First-principles data

r2SCAN+rVV10 gives the reaction [C4H12NSi]* + Ru(cymene)(chd) → [C4H12NSi]Ru(cymene)* + chd (Ru(cymene)(chd) = (1,3-cyclohexadiene)(p-cymene)ruthenium) at a full inhibitor layer of bis(dimethylamino)dimethylsilane (bound by SiMe2(NMe2)2 + H* → SiC4H12N* + C2H7N; 2.1 per nm²), less one molecule per cell, on amorphous SiO2 with 4.1 OH per nm² (1.45 nm² cell) (remark: not checked against measurements; from a constrained structure, not a true saddle; one patch of a glass that a learned potential made; the reference layer relaxed to a lower form; the slab has a lower form; the true top may be higher) a transition-state energy relative to the separated reactants of 1.75 eV and an activation barrier from the adsorbed state of 2.70 eV.